According to transition-state theory on rev-vdW-DF2//r2SCAN+rVV10, the reaction [C4H11O3P]* + Ru(PhEt)(Et-chd) → [C4H11O3P]Ru(PhEt)* + Et-chd (Ru(PhEt)(Et-chd) = (1-ethyl-1,4-cyclohexadiene)(ethylbenzene)ruthenium) at a full inhibitor layer of butylphosphonic acid (bound by BuPO3H2 → PC4H10O3* + ½ H2; 5.7 per nm²), less one molecule per cell, on clean ruthenium (0001) surface (1.57 nm² slab cell, gas phase at 10 Pa) (remark: not checked against measurements; from a constrained structure, not a true saddle; the reference layer relaxed to a lower form; with estimated vibrations) has an activation energy for reaction out of the adsorbed state from the Arrhenius equation at 250 °C of 4.82 eV, a log10 of the rate constant from the adsorbed state in s⁻¹ at 250 °C of -31.4 and a decadic logarithm of the reaction probability per incident molecule at 250 °C of -45.2.

At the PBE0-D3(BJ)//ωB97X-D3(BJ) level, gaseous MoH4⁻ (quartet, anion of: molybdenum tetrahydride) shows a relative electronic energy of the doublet state (quartet = 0) of 0.50 eV.

According to rev-vdW-DF2, Cu(100) with one Cu atom 1.8 Å below the surface replaced by Cl (remark: this method missed its lab check on pure metals; metastable, as the impurity lies over 1 eV lower away from the site) has a formation energy of substitutional Cl on the Cu site relative to HCl(g) − 1/2 H2(g) and Cu(s) of 2.17 eV and an energy change on moving the impurity to this site from an equivalent site 5.4 Å below the surface of 0.08 eV.

According to CCSD(T)//ωB97X-D3(BJ), the gas-phase reaction SiHCl3 + (CH3)3CNH2 → SiCl3NHC(CH3)3 + H2 (remark: the same calculation in ωB97M-V missed its lab check on activation energies) has a H(TS) − H(separated reactants) at 298 K on the singlet (S = 0) surface of 148.2 kJ mol⁻¹.

According to HSE06 (partly with r2SCAN force constants) + T-matrix and Boltzmann transport, substitutional Si on the Ga site (SiGa) in gallium nitride (charge state +1, free-carrier scattering neglected, defect concentration 1 × 10²⁰ cm⁻³, directionally averaged) (remark: the same calculation in r2SCAN missed its lab check on dopants that give free carriers; the defect's scattering is probably a little low) has a relative reduction in κph (300 K) of 31 % and an added lattice thermal resistivity Δ(1/κL) at 300 K of 1.9 m K/kW.

According to PBE0-D3(BJ)//ωB97X-D3(BJ), the process e⁻ + CF3CF=CH2 → CF3CCH2⁻ + F (DEA, gas phase) (parent molecule: 2,3,3,3-tetrafluoropropene) (remark: not checked against measurements) has a 0 K thermochemical limit for the reaction of 3.44 eV.

According to r2SCAN+rVV10, the band of the bend of SiH bonded to two Ge and Si (4 modes per cell) at the reacting site before the step Si-H* + Hf(NMe2)4 → Si-Hf(NMe2)3* + HNMe2 on H-terminated Si0.5Ge0.5(100)-(2×1) (one H per dimer atom) (A_cell = 1.2 nm²) (remark: not checked against measurements; this method's intensities are noisy on Si and Ge, and weak ones by twofold or more; one random arrangement of the alloy) has an absolute IR intensity A per cell (E-field perpendicular to the surface) of 1.0 km/mol.

At the rev-vdW-DF2//r2SCAN+rVV10 level, a neutral O atom on N's site in clean GaN(10-10) under −3.0% biaxial strain (lateral cell area of 1.24 nm²) (remark: r2SCAN+rVV10 missed its lab check; the reference has a trapped carrier, so it depends on that one's depth) shows a surface segregation energy from the 6th atomic layer, negative if favorable of -1.73 eV and an E_seg(6→4), negative = favourable of -0.20 eV.

According to TASK, a C dangling bond with three Si neighbors and an added F atom near the polar 4H-SiC/SiO2 interface in model 3 (in the 4H-SiC, 0.9 Å away from interface 2 with SiO2, C face (000-1)) (remark: one site in one model; a metastable level in HSE06; a lower structure may be missing; a nearby site is lower; a lower state of another sort isn't counted; includes a wider rearrangement of the stack; the same calculation in HSE06 missed its lab check) has a thermodynamic charge-state transition energy (-1/-2) measured from the valence band top of 4H-SiC of 2.31 eV.

At the HSE06 on r2SCAN geometries level, an O atom (bonded to 1 In and 3 Zn; 3.19 Å from the defect) at an O vacancy holding one H (charge -1; as H on metal; the missing O was bonded to 2 In and 1 Ga; nearest metals Ga at 1.9 Å, In at 2.0 Å, In at 2.2 Å, Zn at 3.3 Å and Zn at 3.4 Å) in amorphous InGaZnO4 with a low mass density of 4.75 g cm⁻³ (remark: such values missed their lab check; a learned potential made the glass; the structure isn't a minimum in HSE06; metals trap two of the electrons, and in HSE06 such forms are almost never as stable as charge +1) shows a ¹⁷O quadrupolar coupling constant C_Q of 3.03 MHz.

According to DFT (r2SCAN), an additional rhodium atom in the amorphous Al2O3 matrix (charge q = +3, EF − E_VBM = Eg/2, mean of the per-cell minimum-energy sites) (remark: not checked against measurements; a learned potential made the glass) has a formation energy in the Rh-rich limit (bulk Rh reference) of 5.40 eV and a solution energy (atomic Rh reference) of -0.01 eV.

At the DFT (r2SCAN) level, Si on B's site at the intrinsic stacking fault on (111) in cubic boron nitride [F-43m, no. 216] (net charge +1 e) (remark: not checked against measurements) shows a dopant segregation energy at the site closest to the fault plane, taken from the side of the polar fault with the lower dopant energy, negative values meaning segregation is favored of -0.163 eV.

According to r2SCAN+rVV10+SOC, H adsorbed on free-standing single-layer GaS (remark: the same atoms are lower as another defect; one charge is never the lowest in HSE06 (negative U); such values missed their lab check) has an E(+1/0) - E_VBM of 1.78 eV, a donor ionization energy (+1/0) of 1.03 eV, an ε(+1/0) vs. vacuum of -4.71 eV, an acceptor ionization energy (0/-1) of 1.82 eV, an E_CBM - E(0/-1) of 0.98 eV and an ε(0/-1) vs. vacuum of -4.67 eV.

At the RPBE ΔSCF on r2SCAN+rVV10 geometries level, an O atom (bonded to H, and to Ti of the surface) of intact adsorbed OH on bare C54-TiSi2(001) (coverage 0.64 per nm²) (remark: not checked against measurements; the thin slab distorts; the surface is metastable, as it has a lower form) shows an O 1s BE shift from O with 2 bonded H neighbors in H2O vapor (WF of the adsorbate-free surface added) of -5.32 eV.

At the harmonic transition-state theory on RPBE//rev-vdW-DF2 level, the reaction Rh(EtCp)(chd)* + O* → Rh(cyclo[C(CHCH3)CHCHCHCH])(chd)* + OH* on Rh(111) (chd: 1,3-cyclohexadiene) shows a log10 of the forward rate coefficient in s⁻¹ per surface site at 200 °C, for unit coverages of the reactants of 2.8, a log10 of the forward rate coefficient in s⁻¹ per surface site at 300 °C, for unit coverages of the reactants of 4.6, a log10 of the forward rate coefficient in s⁻¹ per surface site at 400 °C, for unit coverages of the reactants of 5.9 and a log10 of the reverse rate coefficient in s⁻¹ per surface site at 300 °C, for unit coverages of the reacting species of 0.6.

At the DFT (r2SCAN) level, an O atom (bonded to 1 In and 3 Zn; 2.55 Å from the defect) at an O vacancy holding one H (charge -1; as H on metal; the missing O was bonded to 1 In and 3 Zn; nearest metals Zn at 1.5 Å, Zn at 2.0 Å, Zn at 2.1 Å, In at 2.1 Å and In at 3.5 Å) in amorphous oxide of In and Zn in the atomic ratio 1:3 (remark: not checked against measurements; a learned potential made the glass; it may ionize in a larger cell; metals trap two of the electrons, and in HSE06 such forms are almost never as stable as charge +1; without the cell's charged background, about 0.2 eV higher per unit of positive charge; with the core hole its sign may differ) shows an initial-state chemical shift of the O 1s binding energy from its mean in the defect-free film of -0.21 eV and a change in the atom's initial-state O 1s binding energy on introducing the defect of -0.33 eV.

According to DFT-PBEsol, the band of the rock of CH3 bonded to N (the highest in wavenumber of 4 such; 2 modes per cell) at the reacting site after the step N-H* + HfCp(NMe2)3 → N-Hf(C5H5)(NMe2)2* + HNMe2 on (0001) surface of β-Si3N4 bearing 6.0 NH2 and 6.0 NH per square nanometer (A_cell = 1.5 nm²) (remark: not checked against measurements; the product may have lower forms; rough, from few k-points) has a sum of the two in-plane components of the infrared intensity per cell of 84 km/mol.

At the LC-ωPBE-D3(BJ)/SMD//B3LYP-D4 level, HF-induced splitting of Si(GeH3)(OH)2-GeH3 (SiGe model cluster) at its Si–Ge bond under aqueous conditions (associative pathway, 3 additional explicit waters, etchant concentration 1 mol/L) (remark: this method missed its lab check; the vibrations don't confirm a saddle) shows a ΔG‡(TS2) with respect to the separated reactants for Si–Ge bond scission at 25 °C of 71.9 kJ mol⁻¹.

At the r2SCAN ΔSCF on r2SCAN+rVV10 geometries level, a C atom (bonded to 3 H and C; one of 2 alike) of intact adsorbed HNEt2 on bare NiSi(010), in the setting Pnma, whose b is the shortest axis (coverage 0.89 per nm²) (remark: not checked against measurements; the thin slab distorts; the surface is metastable, as it has a lower form) shows an initial-state part of the C 1s shift (relative to C bonded to 3 H and C in gaseous HNEt2, after adding the adsorbate-free surface's work function) of 1.66 eV.

At the optB88-vdW//r2SCAN+rVV10 level, the reaction Zr(NMe2)4 → Zr(NMe2)3* + NMe2* (Zr(NMe2)4 = tetrakis(dimethylamido)zirconium) at a full inhibitor layer of acetic acid (bound by AcOH → C2H3O2* + ½ H2; 7.4 per nm²), less one molecule per cell, on bare W(110) (1.48 nm² cell) (remark: not checked against measurements; a higher saddle may lie on the way; from a constrained structure, not a true saddle; the inhibitors move aside, over an unknown barrier) shows an apparent activation energy relative to the separated reactants of 2.49 eV, an ETS − EIS, with the adsorbed state as initial state (IS) of 3.22 eV and a ΔETS, inhibited minus uninhibited surface, each at its best site of 5.61 eV.

At the rev-vdW-DF2//r2SCAN+rVV10 level, the etch step (*Ge)2(*GeH)GeH + HF(g) + H2O(g) → (*Ge)2GeHF + *GeH2 + H2O(g) (HF breaking the Ge-Ge dimer bond, with H2O as the proton's relay) on dimerized Ge(100)-(2×1) with one terminal Ge-H bond per dimer atom (1.28 nm² slab model) (remark: not checked against measurements) shows a simultaneous adsorption energy of both reactant molecules (below zero when bound) of -0.70 eV, a ΣE(isolated products) − ΣE(isolated reactants) of -0.28 eV, a relative energy of the adsorbed product state (separated reactants = 0) of -0.60 eV and an E_des of the gaseous product of 0.31 eV.

At the scalar-relativistic r2SCAN level, the Mn + Mo system (two neutral atoms in free space) (lowest unrestricted SCF solution located) shows a ⟨S²⟩ value at R = 1.2 Å of 0.98, a ⟨S²⟩ value at R = 1.3 Å of 1.03, a ⟨S²⟩ value at R = 1.4 Å of 0.97, a ⟨S²⟩ value at R = 1.5 Å of 0.90, a ⟨S²⟩ value at R = 1.6 Å of 1.10 and a ⟨S²⟩ value at R = 1.8 Å of 2.02.

According to ωB97M-V//ωB97X-D3(BJ), the reaction YF⁻(g) → Y(g) + F⁻(g) (remark: not checked against measurements; an atom's spin-orbit lowering may be too small; more diffuse functions might bind the anion more) has a fragmentation energy at 0 K of 3.66 eV.

At the DFT (r2SCAN) level, a free-standing 0.84 nm thick (10-10) film of hexagonal molybdenum phosphide [P-6m2, no. 187] (6-atomic-layer slab with inequivalent surfaces, ordered N overlayer adsorbed on the P-terminated top at a coverage of 9.7 atoms nm⁻², current in the [0001] direction at 300 K) (remark: not checked against measurements; the adsorbed layer is unstable against desorbing as molecules) shows a width-normalised Sharvin conductance GSh/W of 6.37 G₀/nm, a ballistic conductance per unit cross-sectional area of 0.587 ×10¹⁵ S/m², a ballistic conductance per unit area relative to bulk of 0.799, a fraction of bulk conductivity at the same constant scattering time of 0.857 and a ballistic conductance relative to the clean film along the same crystal direction of 0.784.